{"compound": "Cl-terminated m-HfO2(-111) (9.2 Cl nm⁻²)", "system": "reaction Hf(NH2)* + 3 Cl* → Hf vacancy + HfCl3(NH2)(g) at a top Hf atom (originally bonded to 4 O and 3 Cl), 1.31 nm² surface cell", "method": "RPBE//r2SCAN+rVV10", "remark": "not checked against measurements; a state may be metastable; includes the strain of a crowded layer; may include a rearrangement of the surface", "etch product desorption energy [eV]": 0.00}
{"compound": "MgCl2(10-14)", "system": "reaction Mg(dmae)* + Cl* → Mg vacancy + MgCl(dmae)(g) (dmae = 2-dimethylaminoethoxide) at a top Mg atom (originally bonded to 5 Cl), 1.56 nm² cell", "method": "rev-vdW-DF2//r2SCAN+rVV10", "remark": "not checked against measurements", "etch product desorption energy [eV]": 3.72}
{"compound": "β-ZrF4(100) with one added ZrF4 unit", "system": "reaction Zr(CO)2* + 4 F* → ZrF4(CO)2(g) at the added Zr atom (originally bonded to 6 F), 1.54 nm² cell", "method": "RPBE//r2SCAN+rVV10", "remark": "not checked against measurements", "etch product desorption energy [eV]": -0.62}
{"compound": "surface site with coordination number 5 on α-AlF3(01-12)", "system": "reaction Al(PEt3)* + 3 F* → Al vacancy + AlF3(PEt3)(g) at a top Al atom (originally bonded to 5 F), 1.92 nm² surface cell", "method": "HSE06-D3(BJ)//r2SCAN+rVV10", "remark": "not checked against measurements", "etch product desorption energy [eV]": 5.47}
{"compound": "MnCl2(10-14)", "system": "reaction MnI2* → Mn vacancy + MnI2(g) at a top Mn atom (originally bonded to 5 Cl), 1.58 nm² cell", "method": "RPBE//r2SCAN+rVV10", "remark": "not checked against measurements", "etch product desorption energy [eV]": 0.78}
{"compound": "β-ZrF4(100) with one added ZrF4 unit", "system": "reaction Zr(OH)2* + 2 F* → ZrF2(OH)2(g) at the added Zr atom (originally bonded to 6 F), 1.54 nm² cell", "method": "RPBE//r2SCAN+rVV10", "remark": "not checked against measurements", "etch product desorption energy [eV]": -0.24}
{"compound": "(10-10) facet of LaCl3", "system": "reaction La(NMe2)2* + Cl* → La vacancy + LaCl(NMe2)2(g) at a top La atom (originally bonded to 8 Cl), 1.96 nm² surface cell", "method": "rev-vdW-DF2//r2SCAN+rVV10", "remark": "not checked against measurements", "etch product desorption energy [eV]": 4.22}
{"compound": "(01-12) facet of InF3", "system": "reaction In(acnac)2* + F* → In vacancy + InF(acnac)2(g) (acnac = 4-iminopent-2-en-2-olate) at a top In atom (originally bonded to 6 F), 1.17 nm² surface cell", "method": "HSE06-D3(BJ)//r2SCAN+rVV10", "remark": "not checked against measurements; a state may be metastable; crowded by its periodic images", "etch product desorption energy [eV]": 4.21}
{"compound": "W(110) surface with an adatom", "system": "reaction W(CO)* → W(CO)(g) at the added W atom (originally bonded to 4 W), 1.77 nm² surface cell", "method": "r2SCAN+rVV10", "remark": "not checked against measurements; a state may be metastable", "etch product desorption energy [eV]": 8.24}
{"compound": "PbF2(111) in the β phase", "system": "reaction PbH* + F* → Pb vacancy + PbHF(g) at a top Pb atom (originally bonded to 7 F), 1.35 nm² surface cell", "method": "HSE06-D3(BJ)//r2SCAN+rVV10", "remark": "not checked against measurements; may include a rearrangement of the surface; the vacancy's form may be peculiar to r2SCAN+rVV10", "etch product desorption energy [eV]": 2.45}
{"compound": "amorphous-phase GaF3", "system": "reaction Ga(PMe3)* + 3 F* → Ga vacancy + GaF3(PMe3)(g) at a top Ga atom (originally bonded to 5 F), 1.39 nm² surface cell", "method": "rev-vdW-DF2//r2SCAN+rVV10", "remark": "not checked against measurements; a state may be metastable; one site of one small amorphous model", "etch product desorption energy [eV]": 2.58}
{"compound": "fluorinated monoclinic HfO2(-111), with 18.3 F per nm²", "system": "reaction Hf(N2H4)2* + 4 F* → Hf vacancy + HfF4(N2H4)2(g) at a top Hf atom (originally bonded to 6 F; already out on the surface, 6.3 Å from its lattice site), in a rebuilt form of the surface, 1.31 nm² cell", "method": "rev-vdW-DF2//r2SCAN+rVV10", "remark": "not checked against measurements; the surface has many rebuilt forms, and lower ones may exist; the surface is metastable, as it has a lower form", "etch product desorption energy [eV]": 2.92}